- ZnHgMg2S4 (P3m1): PET-OMat-S (machine-learned potential) shear modulus (Hill average) 20.26 GPa, Young's modulus (Hill average) 54.25 GPa, elastic constant C11 83.19 GPa, elastic constant C12 44.14 GPa, elastic constant C13 38.65 GPa, elastic constant C33 96.24 GPa
- Ba4ZrSnO8 (Cmmm): PET-OMat-S (machine-learned potential) shear modulus (Hill average) 51.08 GPa, Young's modulus (Hill average) 131.0 GPa, highest zone-centre vibration of the computed cell 704.6 cm⁻¹, Poisson's ratio (Hill average) 0.282, longitudinal speed of sound in a polycrystal 5.247 km/s, transverse speed of sound in a polycrystal 2.889 km/s
- Pb4SSe2Te (P4/mmm): PET-MAD-S 1.6 (machine-learned potential) shear modulus (Hill average) 20.49 GPa, Young's modulus (Hill average) 53.43 GPa, elastic constant C11 73.43 GPa, elastic constant C12 49.01 GPa, elastic constant C13 12.69 GPa, elastic constant C33 113.6 GPa
- LuLi3As2 (P-3m1): PET-MAD-S 1.6 (machine-learned potential) shear modulus (Hill average) 46.49 GPa, Young's modulus (Hill average) 110.2 GPa, elastic constant C11 128.5 GPa, elastic constant C12 32.70 GPa, elastic constant C13 21.43 GPa, elastic constant C33 118.5 GPa